Calculated properties

Task: estimate the r2SCAN result for tetragonal NiRhCu2 [P4mm, no. 99].
Answer: E_f 0.0 eV atom⁻¹

Task: estimate the r2SCAN result for MgTi2W [P4/mmm].
Answer: Fermi-level DOS projected onto Ti 3d orbitals (per eV per Ti atom) 1.14 and Fermi-level DOS projected onto W 5d orbitals (per eV per W atom) 0.50

Task: estimate the r2SCAN result for monoclinic ordered Mg0.5Zn0.5TiO3 [C2/c, no. 15].
Answer: valence-band separation E_v1 − E_v2 0.00 eV

Q: What does r2SCAN give for Sc10Bi3Te3 [P-62m]?
A: The net magnetic moment μ is 0.0 Bohr magnetons per atom.

Q: What does r2SCAN+rVV10 give for monoclinic TlIn2Br4 [C2/m, no. 12]?
A: The ⟨V_Bader⟩(Tl) is 32.7 Å3, the ⟨V_Bader⟩(In) is 28.4 Å3 and the ⟨V_Bader⟩(Br) is 38.3 Å3.

Task: estimate the r2SCAN result for rhombohedral CoPtGe4 [R-3m, no. 166].
Answer: ⟨V_Bader⟩(Co) 12.6 Å3, ⟨V_Bader⟩(Pt) 21.3 Å3 and ⟨V_Bader⟩(Ge) 16.0 Å3

Q: What does r2SCAN give for cubic Mg2RuH6 [Fm-3m, no. 225]?
A: The average Bader charge of Mg is 1.71 e, the average Bader charge of Ru is -0.41 e and the average Bader charge of H is -0.50 e.

Q: What does r2SCAN give for hexagonal YIr2 [P63/mmc, no. 194]?
A: The plasma energy is 1.74 eV, the RMS Fermi velocity is 3.19 ×10⁵ m/s, the ρ·λ is 55.5 ×10⁻¹⁶ Ω m², the smallest principal plasma frequency is 1.46 eV, the ħω_p (max) is 2.20 eV and the resistivity scaling figure of merit ρλ for the best axis is 37.7 ×10⁻¹⁶ Ω m².